the reaction CH3OH* + F* → CH3O* + HF* on Ir(111) by harmonic transition-state theory on r²SCAN+rVV10//rev-vdW-DF2 (remark: the same calculation in rev-vdW-DF2 missed its lab check on barriers) → base-10 logarithm of the per-site reverse rate constant in s⁻¹ at 300 °C and unit coverages 12.7
silver–lutetium neutral-atom pair in isolation, lowest-energy electronic solution found, classical scattering integral over the repulsive part of the pair potential, Lu impact on Ag at rest, energy as E_lab by scalar-relativistic r²SCAN (remark: not checked against measurements) → Sn at 262 eV 617 eV Å², Sn at 787 eV 1210 eV Å², Sn at 2622 eV 2390 eV Å², Sn at 7866 eV 4070 eV Å²
gaseous c-C3F6O, name: hexafluoropropylene oxide by r²SCAN-D4//ωB97X-D3(BJ) (remark: not checked against measurements) → adiabatic ionization energy (AIE) including structural rearrangement of the cation 10.41 eV, adiabatic EA with rearrangement of the anion 2.04 eV, anion VDE (rearranged anion structure) 4.60 eV
MgO (Fm-3m), Sn on Mg's site, in its lowest form at each charge by DD-r²SCAN (remark: not checked against measurements) → relaxation volume at charge +2, Fermi level at the top of the valence band 7.9 Å^3, ΔV_rel (q = +2, EF = EC) 28.6 Å^3, dE_f/dε_∥ ((001) biaxial strain, tension positive, charge state +2, EF = E_VBM) -125 meV/%, slope of defect formation energy vs. tensile strain, uniaxial stress along [110], charge +2, Fermi level at the valence band edge -58 meV/%
methylated amorphous SiO2 with 2.8 Si-CH3/nm² and 1.4 OH/nm² (model of SiOCH), acetylacetone (enol) adsorbed, slab cell with a surface area of 1.45 nm² by transition-state theory on rev-vdW-DF2//r²SCAN+rVV10 (remark: not checked against measurements; one patch of a glass that a learned potential made; the slab may have a lower form) → activation energy for molecular desorption from the Arrhenius equation at 250 °C 0.68 eV, log10[k_des,mol (s⁻¹)] at 150 °C 9.4, log10[k_des,mol (s⁻¹)] at 250 °C 11.0, log10[k_des,mol (s⁻¹)] at 350 °C 12.0, log10[k_des,mol (s⁻¹)] at 450 °C 12.8
bare copper(111) versus amorphous SiO2, OH coverage 4.1 nm⁻², initial uptake of HfI4 after the inhibitor bis(dimethylamino)dimethylsilane (100 Pa; a full layer wherever it stays), precursor supplied at 10 Pa by transition-state theory on rev-vdW-DF2//r²SCAN+rVV10 (no better than guessing on published processes) (remark: this method missed its lab check on sticking probabilities; first steps on ideal surfaces, not a film's selectivity; one patch of a glass that a learned potential made; the reference surface relaxed to a lower form; the slab has a lower form; this approach missed its lab check on selectivity; uptake on Cu(111) may be too high; uptake on SiO2 may be too high) → log10(R_Cu(111)/R_SiO2) for uptake at 150 °C 7.9, log10(R_Cu(111)/R_SiO2) for uptake at 250 °C 7.5
unmodified TiN (100) surface, ordered monolayer of the phosphonic acid C2H7O3P (R-PO(OH)2 → RPO3H* + ½ H2, R = ethyl), grafting density 3.2 molecules/nm², 2 per simulation cell by optB88-vdW on rev-vdW-DF2 geometries (remark: this kind of calculation missed its lab check; such changes were mostly too negative; noisy by about 0.05 eV) → work function shift relative to the uncoated surface 0.38 eV
LiPt7 (Fm-3m), (001) top surface, current along [110], single crystal with fully diffuse surfaces by r²SCAN + a Boltzmann size-effect model (remark: not checked against measurements; its bulk resistivity comes from a calculation that missed its lab check) → electrical resistivity at T = 295 K for a square cross-section interconnect line with 5 nm width 19.4 μΩ-cm, electrical resistivity at T = 295 K for a square cross-section interconnect line with 10 nm width 15.6 μΩ-cm, electrical resistivity at T = 295 K for a square cross-section interconnect line with 20 nm width 13.4 μΩ-cm